According to DFT (r2SCAN), a Ga atom (bonded to 4 O; 3.86 Å from the defect) at an O vacancy (charge +2; the missing O was bonded to 2 In and 1 Zn; nearest metals Zn at 2.4 Å, Zn at 2.8 Å, In at 2.9 Å, Ga at 3.9 Å and Zn at 4.0 Å) in reduced-density amorphous InGaZnO4 (ρ = 4.75 g cm⁻³) (remark: not checked against measurements; a learned potential made the glass; includes a lasting rearrangement of the glass; without the cell's charged background, about 0.2 eV higher per unit of positive charge; with the core hole its sign may differ) has an initial-state Ga 1s binding energy relative to the average for gallium in the defect-free film of 0.41 eV and a Ga 1s binding energy shift without final-state effects, relative to the same atom in the absence of the defect of -0.02 eV.